Computed values

According to ωB97M-V/SMD//B3LYP-D4 with no outer waters, aqueous [Zr(C2H4NO2)(C2H5NO2)(OH)(H2O)3]²⁺ (pentagonal bipyramidal, singlet, ligand bound by 1 amine N and 2 carboxyl O, protonated at amine N; ligand, in any protonation state: glycinate) has a Wiberg bond order, Zr–carboxyl O (minimum) of 0.43, a maximum bond order (Wiberg) between Zr and a coordinated carboxyl O of 0.56, a ligand amine N–Zr Wiberg bond order of 0.41, a Wiberg index for the zirconium–hydroxide bond of 1.08, a lowest Zr–OH2 Wiberg bond index of 0.33 and a largest Zr–water Wiberg bond order of 0.39.